a-InGaZnO<sub>4</sub> (low density, 5.53 g/cc), O atom (bonded to 1 In, 1 Ga and 1 Zn; 2.65 Å from the defect) at an O vacancy (charge 0; the missing O was bonded to 1 In and 2 Ga; nearest metals Ga at 1.5 Å, In at 1.7 Å, Ga at 2.5 Å, Zn at 3.3 Å and In at 3.4 Å); DFT-r2SCAN (remark: such values missed their lab check; a learned potential made the glass); quadrupole coupling C_Q of ¹⁷O: 4.84 MHz; field-gradient asymmetry η: 0.79